an extra Mo atom in amorphous ZrSiO4, charge +4, Fermi level at mid-gap, mean over cells' lowest sites / DD-PBE0 on r2SCAN geometries (remark: not checked against measurements; a learned potential made the glass) / solution energy relative to a free molybdenum atom -4.42 eV
IrO₂ in P4₂/mnm, Sn-on-O substitution / r2SCAN (remark: not checked against measurements) / solution energy of Sn relative to bulk Sn and O₂ 6.27 eV
interstitial F at the coincidence interface of Si-terminated NiSi2(111) with Si-terminated 3C-SiC(111), one solute atom per 1.13 nm², matched at 9:13 surface cells, rotated by 13.9°, SiC strained by 2.9% and 2.9% / RPBE (remark: not checked against measurements; an idealized interface, with no sites tried inside the SiC) / E_seg at the most stable site, relative to a bulk NiSi₂ interstitial site (negative = bound) -2.22 eV
the reaction Al(CH3)2Cl* + CuI* → Al(CH3)2ClI* + Cu* on Al/Cu-terminated η2-CuAl(001) (axes b < c < a) / rev-vdW-DF2 (remark: this method puts whole depositions too far uphill) / energy of reaction with all species adsorbed separately 0.66 eV
amorphous oxide with a metal composition of In:Ga:Zn = 1:1:4, In atom (bonded to 5 O at 2.09 to 2.21 Å), defect-free, quenched sample 5 / LAK on r2SCAN geometries (remark: such values missed their lab check, which had only other elements; a learned potential made the glass) / ¹¹⁵In nuclear quadrupole coupling constant (C_Q) 251 MHz
reaction SiCl4* → SiCl3* + Cl* on Si-terminated MnP-type RhSi(011) (axes b < a < c) precovered with 3.8 CH2CHCH2 per nm², 1.58 nm² cell / harmonic transition-state theory on r2SCAN+rVV10//rev-vdW-DF2 (remark: the same calculation in rev-vdW-DF2 missed its lab check on clean surfaces' barriers; counts from the reactant's rearranged layer; the top may be too high, as its layer is in a higher form than the reactant's; the barrier may be too low, as DFT didn't follow the whole path; may be too fast, as any rise to the separated fragments isn't counted) / base-10 logarithm of the reaction probability per incident gas molecule at 300 °C, if not blocked by the layer -16.4
hydroxylated rutile SnO2(110), with 4.7 terminal OH and 4.7 bridging OH per nm², ordered monolayer of the aminosilane C22H49NSi (O-H* + R-SiMe2(NMe2) → O-SiMe2R* + HNMe2, R = octadecyl) / optB88-vdW on rev-vdW-DF2 geometries (remark: not checked against measurements; sensitive to the slab's thickness; a small difference, which magnifies errors) / reaction energy per additional molecule as coverage goes from 2.33 to 3.11 nm⁻² (negative if favourable) -1.4 eV
O vacancy with 2 added F atoms near the monoclinic HfO₂(001)/amorphous SiO₂ interface, 0.7 Å into the monoclinic HfO2 from interface 1 / HISS (remark: one site in one model; a metastable level in HSE06; the same calculation in HSE06 missed its lab check) / thermodynamic transition level ε(+1/0) referenced to the valence band maximum of monoclinic HfO₂ 1.80 eV
interstitial H near the Ge(001)/SiO₂ interface, 2.4 Å into the amorphous SiO2 from interface 2, bonded to 1 O at charge +1, bonded to 1 H at charge -1, Fermi level at the VBM of Ge, against H2 molecules / r2SCAN (remark: one site in one model; the defect moves or rebonds away from this site; not checked against measurements) / formation energy, charge state 0 1.26 eV / formation energy, charge state -1 0.39 eV
magnesium cluster containing 6 atoms, supported on rhodium(111), lowest form found, unreacted with the surface / PBEsol (remark: the same calculation in r2SCAN+rVV10 missed its lab check; a larger cell may hold a lower, longer shape) / energy gain per atom on clustering of isolated adatoms (positive if clustering is favourable) -0.08 eV / detachment energy of one atom to an isolated adatom -0.11 eV / ΔE per atom relative to bulk metal -0.94 eV / Eb/n relative to isolated gas-phase atoms (positive = bound) 2.65 eV / ΔE of fission into supported clusters of size 4 and 2 -0.10 eV / ΔE of fission into supported clusters of size 3 and 3 -0.21 eV
NbOI₂-structured monolayer NbOBr₂, at +2% strain along the halogen-bridged axis with the other axis held, relaxed from a polar start / HSE06 on r2SCAN+rVV10 geometries (remark: not checked against measurements) / in-plane polarization P_2D 123 pC/m / mean effective charge of a metal cation over its polar off-centre shift 9.6 e
non-crystalline In-Zn oxide of metal composition In:Zn = 2:1, O atom (bonded to 2 In and 2 Zn; 3.48 Å from the defect) at two interstitial H from a split H2 (charge 0; as one H on metal and a hydroxyl; the metals nearest to either H are Zn at 1.7 Å, In at 2.1 Å, In at 2.6 Å, In at 2.8 Å and In at 2.9 Å) / r2SCAN (remark: not checked against measurements; a learned potential made the glass; with the core hole its sign may differ) / initial-state O 1s core-level shift (CLS) from the mean O binding energy in the defect-free film 0.07 eV / O 1s binding energy shift in the initial-state approximation, relative to the same atom without the defect 0.29 eV
alpha-quartz SiO₂, pair made of a C-on-Si substitution and a vacancy on the O sublattice, net spin 0 μB at charge +2 and 1 μB at charge +1, in a metastable form at charge +1 / DD-r2SCAN (remark: one charge is never the lowest (negative U); an unsure charge correction) / total mass-weighted distortion ΔQ (+2/+1) 2.52 amu^½ Å / maximum ionic displacement between the +2 and +1 charge states 0.38 Å
CaNiIn₄ in Cmcm / r2SCAN (remark: not checked against measurements) / In p contribution to the projected density of states at the Fermi level 58 % / PDOS_In-d(EF)/ΣPDOS(EF) 1 %
the reaction HCOOH* → CHOH* + O* on Mo(110) precovered with 10.7 CO per nm², 1.12 nm² cell / RPBE//rev-vdW-DF2 / Ea,rev (from separately adsorbed products) 1.33 eV / change in transition-state energy from the clean surface, with both energies relative to the gas 2.28 eV
non-crystalline Ga-Zn oxide of metal composition Ga:Zn = 1:5, O atom (neighbours Zn at 1.94 Å (which has 4 O), Zn at 1.95 Å (4 O), Zn at 2.00 Å (4 O), Zn at 2.16 Å (5 O)), defect-free, quenched sample 7, 1 eV broadening, energy scale calibrated to ZnO's measured peak / r2SCAN with a full core hole (remark: such values missed their lab check; a learned potential made the glass) / oxygen K-edge XAS onset (0.25 Mb cross-section threshold) 532.09 eV / center of gravity of the O K-edge absorption from 528 to 548 eV 538.18 eV / X-ray absorption peak energy Ep (O K edge, 1st of 2 peaks) 534.6 eV / absorption peak position E_peak at the O K edge (peak 2 of 2) 541.3 eV